r²SCAN predicts that Ba$_{5}$O$_{18}$PbSr$_{2}$Ta$_{4}$ in P$\bar{6}$ has an electron effective mass of 2.34 m₀.
HSE06 predicts that Mg2Cd3Se3Te2 in R3m (-1.2% uniaxial strain along [0001]) has a volume per atom of 30.4 A^3/atom.